Simulation summary

When orthorhombic nickel germanide is calculated with HSE, the DOS near E_F (about ±0.2 eV) is 0.189 states/eV per atom. We ran vdW-DF-cx on In3Sc2Y [P4/mmm] and found that its DOS near E_F (about ±0.2 eV) is 0.599 states/eV per atom. When AgHf2V3 [R-3m] is calculated with vdW-DF-C09, the DOS near E_F (about ±0.2 eV) is 1.110 states/eV per atom. We ran GGA-PBEsol on Mo5NbZr2 [C2/m] (at the lattice parameters of Ti2NbMo5) and found that its DOS near E_F (about ±0.2 eV) is 0.785 states/eV per atom. When As2CaLaPd2 [P-3m1] (uniaxial [11-20] strain of +3.6%, laterally clamped) is calculated with r²SCAN, the DOS near E_F (about ±0.2 eV) is 0.298 states/eV per atom, the elastic strain energy is 13.79 meV atom⁻¹ and the longitudinal stress in uniaxial tension (+) or compression (−) is 5.518 GPa. We ran GGA-PBEsol on TaNb4 [R-3m] and found that its DOS near E_F (about ±0.2 eV) is 1.416 states/eV per atom, its polycrystalline shear modulus in the Voigt-Reuss-Hill approximation is 42.01 GPa, its Young's modulus (Voigt–Reuss–Hill average) is 117.3 GPa, its C11 is 238.8 GPa, its C12 is 155.2 GPa and its C13 is 165.6 GPa. When Hf3S4Te2 [C2/m] ((100) in-plane biaxial strain of +2%) is calculated with rVV10, the DOS near E_F (about ±0.2 eV) is 0.135 states/eV per atom, the elastic strain energy is 3.230 meV atom⁻¹ and the ⟨σ_∥⟩ (tension positive) is 1.026 GPa. When HfPd2Zr3 [P4mm] (P = 2 GPa) is calculated with r²SCAN+SOC, the DOS near E_F (about ±0.2 eV) is 0.641 states/eV per atom. When V-phase AlSc2Si2 is calculated with GGA-PBEsol (remark: doubtful), the DOS near E_F (about ±0.2 eV) is 0.331 states/eV per atom. When antiperovskite CSc3Sn is calculated with GGA-PBEsol, the DOS near E_F (about ±0.2 eV) is 0.489 states/eV per atom, the isotropically averaged Drude plasma energy is 3.000 eV and the ⟨ρλ⟩ (orientational average) is 19.35 10⁻¹⁶ Ω m². We ran optB86b-vdW on GePdPtSi [Pmn2_1] and found that its DOS near E_F (about ±0.2 eV) is 0.265 states/eV per atom. We ran AM05 on PdTa [P4/nmm] and found that its DOS near E_F (about ±0.2 eV) is 0.543 states/eV per atom and its average v_F is 4.497 10⁵ m/s.